1. 2H-MoS2 [P63/mmc], N on S's site next to a vacancy of S, 2H polytype, at the measured lattice, charge 0, Cs but nearly C3v symmetry: RPBE ⟨d(N–Mo)⟩ over 3 Mo neighbors of the defect N 1.942 Å